First-principles data

We ran r2SCAN ΔSCF on r2SCAN+rVV10 geometries on an N atom (bonded to N) of intact adsorbed N2 on clean m-HfO2(001) (coverage 0.95 × 10¹⁴ cm⁻²) (remark: its lab check passed, but had no case like this; the surface is metastable, as it has a lower form; less sure, as electrons probably drifted into a level that the hole pulls down) and found that its core-level N 1s binding energy (from the vacuum level of the adsorbate-free surface, calibrated to one measured line) is 407.81 eV. When an N atom (in C8H21N2Si; bonded to 2 C and Si, and to W of the surface) of reacted SiH2(NEt2)2 (split into C8H21N2Si (on W) and H (on W)) on bare W(110) (coverage 0.67 per nm²) is calculated with PBEsol ΔSCF on r2SCAN+rVV10 geometries (remark: its lab check passed, but had no case like this; other products may be lower), the core-level N 1s binding energy (from the Fermi level, calibrated to one measured line) is 399.17 eV. We ran PBEsol ΔSCF on r2SCAN+rVV10 geometries on a surface N atom (bonded to 2 H and Si, and to Ti of the adsorbate; donating an H bond to N; level with the adsorbate-free surface's top heavy atom) beside intact adsorbed Ti(OMe)4 on β-Si3N4(0001) slab terminated by 6.0 NH2 and 6.0 NH per square nanometer of surface (coverage 0.67 × 10¹⁴ cm⁻²) (remark: its lab check passed, but had no case like this) and found that its core-level N 1s binding energy (from the vacuum level of the adsorbate-free surface, calibrated to one measured line) is 402.31 eV and its core-level N 1s binding-energy shift (relative to the substrate's own line) is 1.75 eV. We ran r2SCAN ΔSCF on r2SCAN+rVV10 geometries on an N atom (bonded to H, C and Si; accepting an H bond from O, donating an H bond to O) of intact adsorbed SiH2(NHtBu)2 on dried amorphous SiO2, with strained, exposed Si and 1.4 free OH per nm² (coverage 0.69 per nm²) (remark: its lab check passed, but had no case like this; one small patch, and a learned potential made the glass; the surface is metastable, as it has a lower form) and found that its core-level N 1s binding energy (from the vacuum level of the adsorbate-free surface, calibrated to one measured line) is 404.73 eV. We ran PBEsol ΔSCF on r2SCAN+rVV10 geometries on an N atom (in C4H12N2Si; bonded to 2 C and Si, and to Ga of the surface) of reacted SiH(NMe2)3 (split into C4H12N2Si (on Ga and O), H (on Ga) and C2H6N (on Ga)) on bare β-Ga2O3(010) (coverage 0.73 per nm²) (remark: its lab check passed, but had no case like this; the surface is metastable, as it has a lower form; other products may be lower) and found that its core-level N 1s binding energy (from the vacuum level of the adsorbate-free surface, calibrated to one measured line) is 405.73 eV. When an N atom (in C2H6N; bonded to 2 C, and to Si of the surface) of reacted Sn(NMe2)4 (split into C6H18FN3Sn (with F from the slab, with no bond to the surface) and C2H6N (on Si)) on F-terminated Si(100)-(2×1) (one F per dimer atom) (coverage 0.85 × 10¹⁴ cm⁻²) is calculated with PBEsol ΔSCF on r2SCAN+rVV10 geometries (remark: its lab check passed, but had no case like this; other products may be lower), the core-level N 1s binding energy (from the vacuum level of the adsorbate-free surface, calibrated to one measured line) is 404.12 eV. We ran RPBE ΔSCF on r2SCAN+rVV10 geometries on an N atom (bonded to 2 H and N) of intact adsorbed N2H4 on clean Al(111) surface (coverage 0.91 × 10¹⁴ cm⁻²) (remark: its lab check passed, but had no case like this) and found that its core-level N 1s binding energy (from the Fermi level, calibrated to one measured line) is 400.20 eV. We ran r2SCAN ΔSCF on r2SCAN+rVV10 geometries on an N atom (bonded to H and 2 C, and to Zr of the surface) of intact adsorbed HNMe2 on clean m-ZrO2(-111) (coverage 0.75 × 10¹⁴ cm⁻²) (remark: its lab check passed, but had no case like this) and found that its core-level N 1s binding energy (from the vacuum level of the adsorbate-free surface, calibrated to one measured line) is 405.06 eV.